Computed values

Formula	Space group	System	Functional	Result
Cu₂GeSSe₂	Cmc2₁	+2.4% biaxial strain in (010), no Poisson relaxation	B3LYP	calculated energy band gap 1.0 eV
Pd₂Ni intermetallic	I4/mmm	+3% uniaxial deformation along [001]	DFT-PBEsol	cell volume per atom 13 A^3/atom